{"formula": "skippenite (Bi2Se2Te)", "sg": "R-3m", "case": "+0.75% biaxial strain in the (0001) plane", "xc": "SCAN+rVV10", "strain-induced change in total energy [meV per atom]": 0.701, "mean in-plane stress σ∥ (positive = tensile) [GPa]": 0.547}
{"formula": "LaCu₂Ag₃", "sg": "P6/mmm", "case": "keeping the LaPt₂Ag₃ lattice", "xc": "PBEsol", "ρλ along the c-axis [10⁻¹⁶ Ω m²]": 8.249}